* V_O+NH near the interface of amorphous Al2O3 on amorphous InGaZnO4, depth in a-InGaZnO4 = 6.4 Å, relative to interface 1: HISS (remark: one site in one model; the passivant doesn't stay bonded at the defect; includes a wider rearrangement of the stack; the same calculation in HSE06 missed its lab check) transition level above valence band of amorphous InGaZnO4 (+4/0) 2.50 eV
* interstitial oxygen near the interface between amorphous SiO2 and the underlying amorphous InGaZnO4, 3.2 Å into the amorphous InGaZnO4 from interface 2, bonded to 2 In + 1 O at charge +1, bonded to 3 In + 1 Zn at charge -2: r²SCAN (remark: one site in one model; a metastable level in HSE06; the glass itself may hold the carrier; the same calculation in HSE06 missed its lab check) transition level above valence band of amorphous InGaZnO4 (-1/-2) 0.77 eV